First-principles data

crystal, space group, theory, result
rhombohedral TlBe2MoF8, R-3, DFT-HSE06, magnitude of the largest Mo magnetic moment within atomic spheres 1.78 μ_B
tetragonal MnRuRh4, P4/mmm, DFT-r2SCAN, largest spin magnetic moment in an atom-centered sphere 3.52 μ_B
triclinic Ba2GaAmSe5, P-1, r2SCAN+rVV10, Ga–Se nearest-neighbor distance 2.35 Å; Am–Se nearest-neighbor distance 2.87 Å; Ba–Se nearest-neighbor distance 3.24 Å
trigonal CaRhF6, P312, r2SCAN shifted to the HSE06 gap, long-wavelength index of refraction 1.63; high-frequency dielectric constant 2.67; real part of the complex refractive index at 589 nm 1.70; birefringence in the long-wavelength limit 0.020; birefringence at 589 nm 0.017; direct absorption edge (α = 1 μm⁻¹) 2.37 eV
triclinic SrAg2PbCl8, P-1, r2SCAN+rVV10, electron occupation of the 4d subshell per silver atom 9.5; Ag 4d-band center vs. VBM (occupied states) -3.32 eV; electron occupation of the 6s subshell per lead atom 2.0; Pb 6s-band center vs. VBM (occupied states) -6.34 eV; electron occupation of the 6p subshell per lead atom 1.2; electron occupation of the 3p subshell per chlorine atom 5.5
Y2Pd3Ga4Al, P-4m2, DFT-r2SCAN, "ε″ (interband, 3 eV) 9.2; ε″ (interband, 5 eV) 7.5"
monoclinic Re4Si7, Cm, DFT-r2SCAN, density of electronic states at εF 0.017 per eV per atom
tetragonal Ba2Cu2CoO2S2, I4/mmm, r2SCAN shifted to the HSE06 gap, calculated absorption onset relative to the band gap 0.08 eV; direct absorption edge (α = 10 μm⁻¹) 3.01 eV; 589 nm absorption coefficient due to k-conserving transitions 0.00 per μm; ideal PCE at 0.5 μm absorber thickness (direct transitions only) 10.6 %
triclinic MgCo5MnO12, P1, r2SCAN+U+rVV10, in-plane hole effective mass 2.4 m_0; DOS effective mass m*_DOS (holes) 3.1 m_0; VB effective density of states at 300 K 1.4e+20 cm^-3; ΔE to next VB (same spin) 0.08 eV; separation of the valence-band edges of the two spin channels 0.11 eV
monoclinic ScZrC, C2/m, DFT-r2SCAN, density of electronic states at εF 0.64 per eV per atom
monoclinic Mn2PtBr8, C2/m, DFT-HSE06, calculated energy gap 2.31 eV
La2PtZn7, P-4m2, DFT-r2SCAN, absorption cross section per unit volume of a small sphere in water from 400 to 700 nm 24 μm²/μm³; absorption cross section per unit volume of a small sphere in water from 700 to 1350 nm 4.4 μm²/μm³